tetragonal Sr2TiZrO6 (space group P4/mmm) by PBEsol => conduction-band effective mass 0.59 m0
rhombohedral Li2TiWO6 (space group R3) by PBEsol (remark: doubtful) => conduction-band effective mass 1.39 m0